According to LDA, scheelite WSrO4 has a volume of 14 Å³ per atom.
At the PET-OMat-S (machine-learned potential) level, BeK4As2 [R-3m] shows an energy of formation of -0.4 eV per atom.